Computed values

| crystal | space group | system | theory | remark | result |
|---|---|---|---|---|---|
| chalcopyrite CdSnAs2 | I-42d | Al substituting for Cd, 1 in 8 | HSE06 hybrid DFT | doubtful | energy of substitution 0.2 eV |
| Ag2SnSe2Te | Cmc21 | (010) surface, 3.8 Å film | HSE06 hybrid DFT | - | electron affinity χ 3.9 eV |
| KNaC₂ | Pnma, No. 62 | (0 1 0) slab, d_slab = 10.9 Å | r²SCAN+D3(BJ)-ATM | - | electron affinity χ 0.8 eV |
| Li2RaGeSe4 | I-42m | neutral Ra vacancy, 32-atom cell | MS-PBEl | - | computed largest spacing between adjacent energy levels near the Fermi level 2.047 eV; computed electronic gap between occupied and empty levels 0.000 eV |